Simulation summary

Task: estimate the PBEsol result for Pb₆S₅ (#12) (remark: without LO-TO splitting).
Answer: highest optical phonon frequency at Γ 229 cm-1

Task: estimate the r²SCAN+SOC result for the LaBiTe(100) surface (#62) (16.0 Å thick layer).
Answer: work function φ 4.4 eV

Q: What does r2SCAN give for a neutral Mg vacancy (V_Mg) (site 3 of 5) in Mg₁₅Mn (#187) (48-site supercell)?
A: The DOS near E_F (about ±0.4 eV) is 0.379 states/eV per atom, the electron spin polarization in an energy window around E_F is -13.66 %, the total spin moment per cell is 12.37 Bohr magnetons and the highest spin moment of any atom is 4.116 Bohr magnetons.

Task: estimate the EAM (force field) result for TiPtAuCu (#119).
Answer: second-order elastic constant C44 64.83 GPa, isotropic Poisson ratio (VRH) 0.385, polycrystalline P-wave velocity 4.039 km s⁻¹, transverse acoustic velocity v_T in polycrystalline form 1.746 km s⁻¹ and θ_D from the mean sound velocity 237.7 K

Q: What does LDA give for a neutral In vacancy (V_In) (next to 1 Ag, 6 In and 5 Ni) in Ni₅AgIn₉ (#157) (30-site supercell)?
A: The DOS near E_F (about ±0.4 eV) is 0.370 states/eV per atom.

Task: estimate the PET-MAD-S 1.6 (machine-learned potential) result for Sr₂LaTe₃ (#164).
Answer: second-order elastic constant C44 29.30 GPa, isotropic Poisson ratio (VRH) 0.308, polycrystalline P-wave velocity 3.368 km s⁻¹, transverse acoustic velocity v_T in polycrystalline form 1.775 km s⁻¹ and θ_D from the mean sound velocity 178.5 K

Task: estimate the r2SCAN result for the La₄Y₄Sc(100) surface (#139) (10.6 Å thick layer).
Answer: work function φ 3.0 eV

Q: What does PET-OMat-S+D3(BJ) (machine-learned potential) give for Te replacing As (Te_As) (site 5 of 5) in In₅Al₃P₃As₅ (#6) (1 out of 10)?
A: The substitution energy is 0.3 eV.